According to r2SCAN, Sr3ScAs3 (Pnma, #62) has a calculated E_g of 1.54 eV.
At the r2SCAN level, CoSnSi2 (P21/m, #11) shows a magnetic moment per atom of 0.00 μ_B/atom.
At the r²SCAN+rVV10 level, Ti3Nb3CdGa (R3, #146) (remark: the magnetic order is undecided) shows a magnetic moment per atom of 0.18 μ_B/atom.
According to r²SCAN+DMFT at 600 K with a fixed double counting, Co2NiAs (Cmcm, #63) (double counting: fixed, bands: r2scan, kelvin: 600) has a proportion of states on the magnetic ions at the poorer edge of the DMFT band gap, defined as 0 if the gap is absent or set by a broad band of 0.00 %.